First-principles data

| formula | case | method | remark | molybdenum-hydrogen distance in the activated complex (bond being broken) [angstrom] | magnitude of the imaginary vibrational wavenumber at the saddle point, slab kept rigid [cm-1] | net Bader charge of the adsorbate at the transition state [e] | change in forward activation energy on including zero-point energy [eV] |
|---|---|---|---|---|---|---|---|
| reaction MoH2Cp2* → MoHCp2* + H* on Si-terminated tetragonal MoSi2(112) precovered with 4.8 CH3 per nm² | lateral cell area: 1.65 nm² | rev-vdW-DF2 | the surface itself rearranges; the layer rearranges into a higher form than its reference, and a lower one may exist | 2.13 | 910 | -0.06 | -0.08 |